Calculated properties

Calculations on TaNbMnRu in P4mm with r2SCAN yield a 4d orbital population per Ru atom (occupied states) of 7.3 and an E_F-referenced center of mass of the occupied Ru 4d partial DOS of -3.59 eV. Calculations on Cd2ZnAsI3 in Pm with r²SCAN+rVV10 yield a 4d orbital population per Cd atom (occupied states) of 10, a Cd 4d-band center vs. VBM (occupied states) of -8.38 eV, a 3d orbital population per Zn atom (occupied states) of 10, a Zn 3d-band center vs. VBM (occupied states) of -6.91 eV, a 4s orbital population per As atom (occupied states) of 1.8 and an As 4s-band center vs. VBM (occupied states) of -10.26 eV. With r2SCAN, we obtain for the hafnium cobalt germanide HfCoGe2 in P4/nmm a 5d orbital population per Hf atom (occupied states) of 3.1, an E_F-referenced center of mass of the occupied Hf 5d partial DOS of -2.94 eV, a 3d orbital population per Co atom (occupied states) of 7.9, an E_F-referenced center of mass of the occupied Co 3d partial DOS of -2.09 eV, a 4s orbital population per Ge atom (occupied states) of 1.4 and an E_F-referenced center of mass of the occupied Ge 4s partial DOS of -9.05 eV. Calculations on the Ca-Sc-Ni compound CaScNi10 in Pmmm with r2SCAN yield a 3d orbital population per Sc atom (occupied states) of 1.8, an E_F-referenced center of mass of the occupied Sc 3d partial DOS of -2.51 eV, a 3d orbital population per Ni atom (occupied states) of 8.9 and an E_F-referenced center of mass of the occupied Ni 3d partial DOS of -1.98 eV. With r²SCAN+rVV10, we obtain for Cs2PdBr2Cl2 in Cmmm a 5p orbital population per Cs atom (occupied states) of 6.0, a Cs 5p-band center vs. VBM (occupied states) of -6.81 eV, a 4d orbital population per Pd atom (occupied states) of 8.8, a Pd 4d-band center vs. VBM (occupied states) of -1.41 eV, a 4p orbital population per Br atom (occupied states) of 5.5 and a Br 4p-band center vs. VBM (occupied states) of -1.62 eV. With r2SCAN, we obtain for the Ba-Ag-In compound Ba2AgIn in P21/m a 5p orbital population per Ba atom (occupied states) of 6.0, an E_F-referenced center of mass of the occupied Ba 5p partial DOS of -14.49 eV, a 4d orbital population per Ag atom (occupied states) of 9.9, an E_F-referenced center of mass of the occupied Ag 4d partial DOS of -4.97 eV, a 5s orbital population per In atom (occupied states) of 1.6 and an E_F-referenced center of mass of the occupied In 5s partial DOS of -5.27 eV. With r2SCAN, we obtain for Ta3V4Sn in P4/mmm a 5p orbital population per Sn atom (occupied states) of 3.2 and an E_F-referenced center of mass of the occupied Sn 5p partial DOS of -3.67 eV. Calculations on WTeO6 in P21/c with r2SCAN yield a 2p orbital population per O atom (occupied states) of 4.9 and an O 2p-band center vs. VBM (occupied states) of -2.47 eV. Calculations on Cs2Bi2SnS6 in C2/m with r²SCAN+rVV10 yield a 5p orbital population per Cs atom (occupied states) of 6.0, a Cs 5p-band center vs. VBM (occupied states) of -8.38 eV, a 6s orbital population per Bi atom (occupied states) of 2.0, a Bi 6s-band center vs. VBM (occupied states) of -9.66 eV, a 6p orbital population per Bi atom (occupied states) of 2.2 and a 5s orbital population per Sn atom (occupied states) of 1.2. With r²SCAN+rVV10, we obtain for CaAu2F12 in P-4m2 a 5d orbital population per Au atom (occupied states) of 7.9, an Au 5d-band center vs. VBM (occupied states) of -5.25 eV, a 2p orbital population per F atom (occupied states) of 5.5 and a F 2p-band center vs. VBM (occupied states) of -2.37 eV. With r2SCAN, we obtain for Sr2Pd6AlP in R-3m a 4d orbital population per Pd atom (occupied states) of 9.4, an E_F-referenced center of mass of the occupied Pd 4d partial DOS of -2.79 eV, a 3p orbital population per Al atom (occupied states) of 2.3, an E_F-referenced center of mass of the occupied Al 3p partial DOS of -2.55 eV, a 3p orbital population per P atom (occupied states) of 3.8 and an E_F-referenced center of mass of the occupied P 3p partial DOS of -4.16 eV. With r²SCAN+rVV10, we obtain for K2PbCu2Br6 in C2/m a 3p orbital population per K atom (occupied states) of 6.0, a K 3p-band center vs. VBM (occupied states) of -13.65 eV, a 6s orbital population per Pb atom (occupied states) of 2.0, a Pb 6s-band center vs. VBM (occupied states) of -7.56 eV, a 6p orbital population per Pb atom (occupied states) of 1.4 and a 3d orbital population per Cu atom (occupied states) of 9.8. Calculations on PrB2O4Cl in P-1 with r2SCAN yield a 3p orbital population per Cl atom (occupied states) of 5.5 and a Cl 3p-band center vs. VBM (occupied states) of -1.11 eV. Calculations on the thallium indium gallium telluride Tl2InGaTe4 in I-42m with r²SCAN+rVV10 yield a 4s orbital population per Ga atom (occupied states) of 1.2, a Ga 4s-band center vs. VBM (occupied states) of -6.72 eV, a 4p orbital population per Ga atom (occupied states) of 1.8, a 5s orbital population per Te atom (occupied states) of 1.7, a Te 5s-band center vs. VBM (occupied states) of -10.75 eV and a 5p orbital population per Te atom (occupied states) of 4.3. Calculations on PbCdTeO6 in P-31c with r2SCAN yield a 6s orbital population per Pb atom (occupied states) of 0.9, a Pb 6s-band center vs. VBM (occupied states) of -6.91 eV, a 6p orbital population per Pb atom (occupied states) of 0.9, a Pb 6p-band center vs. VBM (occupied states) of -3.41 eV, a 4d orbital population per Cd atom (occupied states) of 9.9 and a Cd 4d-band center vs. VBM (occupied states) of -5.91 eV. Calculations on Ba2Ag8S7 in Pmn21 with r2SCAN yield a 4d orbital population per Ag atom (occupied states) of 9.8, an Ag 4d-band center vs. VBM (occupied states) of -3.72 eV, a 5p orbital population per Ba atom (occupied states) of 6.0, a Ba 5p-band center vs. VBM (occupied states) of -12.74 eV, a 3p orbital population per S atom (occupied states) of 5.0 and a S 3p-band center vs. VBM (occupied states) of -2.92 eV. Calculations on the Ce-Pd-In compound CePd2In in P63/mmc with r2SCAN yield a 5s orbital population per In atom (occupied states) of 1.2, an E_F-referenced center of mass of the occupied In 5s partial DOS of -5.94 eV, a 5p orbital population per In atom (occupied states) of 2.0 and an E_F-referenced center of mass of the occupied In 5p partial DOS of -2.59 eV. With r2SCAN, we obtain for CoIr3 in Pm-3m a 3d orbital population per Co atom (occupied states) of 7.6, an E_F-referenced center of mass of the occupied Co 3d partial DOS of -2.88 eV, a 5d orbital population per Ir atom (occupied states) of 7.9 and an E_F-referenced center of mass of the occupied Ir 5d partial DOS of -3.66 eV. Calculations on the Sr-In-Ga compound SrIn6Ga2 in P4/mmm with r2SCAN yield a 5s orbital population per In atom (occupied states) of 1.2, an E_F-referenced center of mass of the occupied In 5s partial DOS of -4.73 eV, a 5p orbital population per In atom (occupied states) of 1.8, an E_F-referenced center of mass of the occupied In 5p partial DOS of -3.54 eV, a 4s orbital population per Ga atom (occupied states) of 1.2 and an E_F-referenced center of mass of the occupied Ga 4s partial DOS of -6.43 eV. With r2SCAN, we obtain for the Sc-Pd-Zn compound Sc2Pd3Zn4 in C2/m a 3d orbital population per Sc atom (occupied states) of 2.1, an E_F-referenced center of mass of the occupied Sc 3d partial DOS of -2.46 eV, a 4d orbital population per Pd atom (occupied states) of 9.4, an E_F-referenced center of mass of the occupied Pd 4d partial DOS of -3.53 eV, a 3d orbital population per Zn atom (occupied states) of 10 and an E_F-referenced center of mass of the occupied Zn 3d partial DOS of -7.63 eV. With r2SCAN, we obtain for the V-Rh-Pd-Au compound VRhPdAu in P4mm a 3d orbital population per V atom (occupied states) of 3.7, an E_F-referenced center of mass of the occupied V 3d partial DOS of -2.31 eV, a 4d orbital population per Rh atom (occupied states) of 8.3, an E_F-referenced center of mass of the occupied Rh 4d partial DOS of -2.89 eV, a 4d orbital population per Pd atom (occupied states) of 9.3 and an E_F-referenced center of mass of the occupied Pd 4d partial DOS of -3.17 eV. Calculations on the lead zirconium titanium oxide Pb2ZrTiO6 in Cc with r2SCAN yield a 6s orbital population per Pb atom (occupied states) of 1.8, a Pb 6s-band center vs. VBM (occupied states) of -5.49 eV, a 6p orbital population per Pb atom (occupied states) of 0.9, a Pb 6p-band center vs. VBM (occupied states) of -3.09 eV, a 4d orbital population per Zr atom (occupied states) of 1.8 and a Zr 4d-band center vs. VBM (occupied states) of -3.44 eV. With r2SCAN, we obtain for Sc3Cu2Zn4 in C2/m a 3d orbital population per Sc atom (occupied states) of 2.1, an E_F-referenced center of mass of the occupied Sc 3d partial DOS of -1.76 eV, a 3d orbital population per Cu atom (occupied states) of 9.7, an E_F-referenced center of mass of the occupied Cu 3d partial DOS of -3.22 eV, a 3d orbital population per Zn atom (occupied states) of 9.9 and an E_F-referenced center of mass of the occupied Zn 3d partial DOS of -7.30 eV. Calculations on the calcium copper tin antimonide Ca2Cu4SnSb3 in P-4m2 with r2SCAN yield a 5s orbital population per Sb atom (occupied states) of 1.7, an E_F-referenced center of mass of the occupied Sb 5s partial DOS of -9.85 eV, a 5p orbital population per Sb atom (occupied states) of 4.2 and an E_F-referenced center of mass of the occupied Sb 5p partial DOS of -3.31 eV. Calculations on Mn3Ni12Ga in P4/mmm with r2SCAN yield a 3d orbital population per Mn atom (occupied states) of 5.7, an E_F-referenced center of mass of the occupied Mn 3d partial DOS of -2.55 eV, a 3d orbital population per Ni atom (occupied states) of 8.8, an E_F-referenced center of mass of the occupied Ni 3d partial DOS of -2.10 eV, a 4s orbital population per Ga atom (occupied states) of 1.3 and an E_F-referenced center of mass of the occupied Ga 4s partial DOS of -7.57 eV. With r2SCAN, we obtain for Li4PbPdO6 in C2 a 2p orbital population per O atom (occupied states) of 5.0 and an O 2p-band center vs. VBM (occupied states) of -2.23 eV. Calculations on the calcium lanthanum antimonide Ca3LaSb3 in P213 with r²SCAN+rVV10 yield a 5d orbital population per La atom (occupied states) of 2.1, a 4f orbital population per La atom (occupied states) of 0.2, a La 4f-band center vs. VBM (occupied states) of -1.14 eV, a 5s orbital population per Sb atom (occupied states) of 1.7, a Sb 5s-band center vs. VBM (occupied states) of -8.58 eV and a 5p orbital population per Sb atom (occupied states) of 4.5. Calculations on C10H12AgAsF6N4 in C2/c with r²SCAN+rVV10 yield a 4p orbital population per As atom (occupied states) of 0.9, an As 4p-band center vs. VBM (occupied states) of -8.36 eV, a 2p orbital population per N atom (occupied states) of 3.9, a N 2p-band center vs. VBM (occupied states) of -5.37 eV, a 1s orbital population per H atom (occupied states) of 0.6 and a H 1s-band center vs. VBM (occupied states) of -6.68 eV. With r²SCAN+U, we obtain for the barium cobalt tungsten oxide BaCoWO6 in C2 a 2p orbital population per O atom (occupied states) of 4.9 and an O 2p-band center vs. VBM (occupied states) of -2.39 eV. With r2SCAN, we obtain for Nd2Co12P7 in P-6 a 5d orbital population per Nd atom (occupied states) of 2.7, an E_F-referenced center of mass of the occupied Nd 5d partial DOS of -3.45 eV, a 3d orbital population per Co atom (occupied states) of 7.9, an E_F-referenced center of mass of the occupied Co 3d partial DOS of -2.28 eV, a 3p orbital population per P atom (occupied states) of 3.7 and an E_F-referenced center of mass of the occupied P 3p partial DOS of -5.27 eV. With r2SCAN, we obtain for the Sr-Ni-Ir-Ga compound Sr2NiIrGa4 in Amm2 a 3d orbital population per Ni atom (occupied states) of 8.9, an E_F-referenced center of mass of the occupied Ni 3d partial DOS of -1.83 eV, a 5d orbital population per Ir atom (occupied states) of 8.3, an E_F-referenced center of mass of the occupied Ir 5d partial DOS of -2.59 eV, a 4s orbital population per Ga atom (occupied states) of 1.2 and an E_F-referenced center of mass of the occupied Ga 4s partial DOS of -6.45 eV. With r2SCAN, we obtain for Li4Al3Ge3O12Br sodalite a 2p orbital population per O atom (occupied states) of 5.2, an O 2p-band center vs. VBM (occupied states) of -2.47 eV, a 4p orbital population per Br atom (occupied states) of 5.7 and a Br 4p-band center vs. VBM (occupied states) of -0.04 eV.